We ran PET-OMat-S (machine-learned potential) on Ni₂CuAl intermetallic [#139] (+0.5% biaxial strain in the (001) plane) and found that its lowest zone-center optical phonon frequency (negative if imaginary) is 186.8 cm^-1.
When Rb2NaRhI6 [P-3m1] is calculated with r2SCAN+D3(BJ), the mean electronic dielectric constant ε∞ is 3.973 and the directionally averaged long-wavelength refractive index is 1.993.
We ran PBEsol+D3(BJ) on Ga₅P₄As [#44] and found that its directionally averaged hole effective mass (harmonic mean) is 0.202 m₀.
When the yttrium silver telluride Y₂Ag₂Te [#187] is calculated with LDA, the DOS within ~0.2 eV of EF is 0.971 states/eV per atom.
When GaSn3C3N [Pm] is calculated with r2SCAN, the V/N is 14.9 Å³/atom.
When Pt₂AuCu₃ intermetallic [#123] is calculated with PBEsol, the lowest zone-center optical phonon frequency (negative if imaginary) is 85.95 cm^-1.
We ran PBEsol on B₂NP [#31] and found that its K0 is 228 GPa.
When ScBi₂O₄Br [#123] is calculated with WC, the directionally averaged hole effective mass (harmonic mean) is 0.830 m₀.